Calculated properties

- fluorinated bixbyite In$_2$O$_3$(111) with 3.4 F/nm², reaction In* + F* + CH3COOH(g) → In(CH3COO)* + HF(g) at a top In atom (originally bonded to 3 O and 3 F), 1.78 nm² cell: RPBE//r2SCAN+rVV10 (remark: not checked against measurements; a state may be metastable) reaction energy for uptake of the ligand 0.42 eV
- hexagonal La2O3 [P-3m1], Be on La's site: HSE (remark: not checked against measurements) highest thermodynamically stable charge state 3 e, minimum stable charge state -1 e
- amorphous ternary oxide containing indium and gallium in a mole ratio of 3 to 1, In atom (bonded to 5 O at 2.03 to 2.23 Å), defect-free, quenched sample 5: r²SCAN (remark: such values missed their lab check, which had only other elements; a learned potential made the glass; the sign means little, as η is near 1) ¹¹⁵In quadrupolar coupling constant C_Q -250 MHz, quadrupolar asymmetry 0.94
- uncovered (100) face of Si$_{0.5}$Ge$_{0.5}$, reconstructed into asymmetric dimers with primitive (2×2) periodicity, Ta atom (bonded to 5 Cl, and to Ge of the surface) of intact adsorbed TaCl5, coverage 0.82 per nm²: HSE06 ΔSCF on r2SCAN+rVV10 geometries (remark: its lab check passed, but had no case like this; one random arrangement of the alloy; partly dissociated, with a bond stretched by over 18%; its calibration, in a metal, may not carry over; less sure, as electrons probably drifted into a level that the hole pulls down; less sure for a transition metal in a compound) BE(Ta 4f7/2) relative to E$_{vac}$ of the surface prior to adsorption (single-line experimental calibration) 30.77 eV
- CH$_3$OH* dissociation to CH$_2$OH* + H* on CO/Mo(110) with 12.5 CO species/nm², 1.12 nm² cell: RPBE//rev-vdW-DF2 activation barrier for the back reaction starting from separately adsorbed products 0.61 eV, TS energy vs. gas-phase reactant 2.54 eV, ΔE$_{TS}$ relative to the clean surface (gas-phase reference for both) 1.90 eV
- fluorinated α-Al2O3(0001), with 10.2 F per nm², reaction Al* + PEt3(g) → Al(PEt3)* at a top Al atom (originally bonded to 3 F and 3 O), in a rebuilt form of the surface, 1.37 nm² cell: rev-vdW-DF2//r2SCAN+rVV10 (remark: not checked against measurements; the surface has many rebuilt forms, and lower ones may exist) reaction energy for uptake of the ligand -2.07 eV
- diamond cubic silicon [Fd$\bar{3}$m], B$_{\mathrm{Si}}$–Si$_{\mathrm{i}}$ pair, net spin 1 μB at charge 0 and 0 μB at charge -1: DD-r2SCAN + one-dimensional multiphonon theory with HSE06 coupling (remark: one charge is never the lowest (negative U); from an extrapolated curve; other routes probably dominate; such values missed their lab check badly, and real capture can be far faster) direct multiphonon-emission cross section for valence-band hole capture at 300 K, q = -1 6.1e-19 cm²
- Ge(111) with 100% of its topmost atoms present as Ge–H (one H each), band of the antisymmetric Mo-O stretch of O bonded to Mo (one mode per cell) at the reacting site after the step Ge-H* + MoO2Cl2 → Ge-MoO2Cl* + HCl, 1.2 nm² cell: r2SCAN+rVV10 (remark: the product may have lower forms) mean length of the bonds involved in the stretch 1.688 Å, Cartesian interatomic force constant along the bond 48.5 eV/Å²
- polar orthorhombic (Pca21) Hf0.5Zr0.5O2 with Sc on 12.5% of the cation sites and compensating vacancies on 3.12% of the O sites, (001) film at +2% biaxial strain, one quasi-random Hf14Zr14Sc4O62 cell, uniform polarization reversal through the tetragonal structure: DFT-LDA (remark: not checked against measurements; the tetragonal structure is distorted) ferroelectric switching barrier 23.7 meV per formula unit, end-point energy difference of the switching path (final minus initial) at fixed dopant arrangement 5.8 meV per formula unit, P$_s$ = ΔP/2 along the c axis 40.3 μC/cm2
- gaseous In(allyl)Me2, name: (allyl)dimethylindium: G0W0@ωB97X-D3(BJ)//ωB97X-D3(BJ) E$_B$ of occupied level 1 (numbered from the HOMO, degenerate levels grouped) 8.2 eV
- In–As bond cleavage in InCl$_2$(H$_2$O)-AsH$_2$ (a cluster model of InAs) by H$_3$PO$_4$ in aqueous solution, 3 further explicit waters, etchant at 1 mol/L, a path on which the metal first binds the new group: r2SCAN-D4/SMD//B3LYP-D4 (remark: this method missed its lab check; includes the metal's uptake of water; the metal may hold too few waters) Gibbs free energy change from the separated reactants to the product complex at 25 °C 3.8 kJ mol⁻¹
- amorphous In-Ga-Zn oxide (In:Ga:Zn = 10:1:1), H atom (neighbours Ga at 1.79 Å (which has 4 O), Zn at 2.03 Å (4 O), In at 2.20 Å (5 O); nearest O at 2.51 and 2.55 Å) at an O vacancy holding one H (charge +1; as H on metal; the missing O was bonded to 1 In, 1 Ga and 1 Zn; nearest metals Ga at 1.8 Å, Zn at 2.0 Å, In at 2.2 Å, In at 3.3 Å and In at 3.7 Å): HSE06 on r2SCAN geometries (remark: such values missed their lab check, which had only other elements; a learned potential made the glass; the structure isn't a minimum in HSE06) quadrupolar coupling C_Q(²H) 0.042 MHz, quadrupolar asymmetry 0.55
- reaction dmap* → CH3CHCH2N(CH3)CH3* + O* on Al/Cu-terminated θ-CuAl2(101), dmap: 1-dimethylamino-2-propoxide: r2SCAN+rVV10//rev-vdW-DF2 (remark: the same calculation in rev-vdW-DF2 missed its lab check; the barrier may be too low, as DFT didn't follow the whole path) intrinsic activation energy of the surface step, from the adsorbed reactant 0.94 eV
- β-silicon nitride, P$_{\mathrm{Si}}$–Va$_{\mathrm{N}}$ pair, on the N site with 3 Si neighbours at a mean 1.74 Å, net spin 0 μB at charge 0 and 1 μB at charge -1: r2SCAN + one-dimensional multiphonon theory with HSE06 coupling (remark: one charge is never the lowest (negative U); from an extrapolated curve; depends on where the coupling is taken; such values missed their lab check badly, and real capture can be far faster) direct non-radiative multiphonon capture cross-section for electrons at 300 K, defect initially in charge state 0 2.2e-16 cm²
- a 6-atom Co cluster on bare wurtzite ZnO(10-10), lowest heaped or upright form: r2SCAN+rVV10 closest Co···Co contact within the cluster 2.23 Å, distance to the nearest surface O atom 1.90 Å, Bader charge transfer from the cluster to the support (positive when the cluster loses electrons) 1.05 e, Hirshfeld net spin population N↑ − N↓ of the cluster 13.1 μB, cluster–substrate binding energy excluding the relaxation of the detached cluster (positive = bound) 7.03 eV
- a-In–Ga–Zn–O with cation ratio In:Ga:Zn = 1:1:4, O atom (of those within 4 Å) whose 1s level changes most at an O vacancy holding two H (charge 0): HSE06 ΔSCF on r2SCAN geometries (remark: not checked against measurements; a learned potential made the glass; some sites include a lasting rearrangement of the glass) O 1s ⟨ΔE$_b$⟩ over 6 sites (zero at the mean O binding energy of the film without defects) 0.09 eV, O 1s core-level binding energy shift relative to the O average in the defect-free film (minimum over 6 sites) -0.39 eV, O 1s binding energy minus its mean over O atoms in the defect-free film, highest of 6 sites 0.63 eV, dispersion (1 s.d.) of oxygen 1s core-level shifts among 6 sites 0.39 eV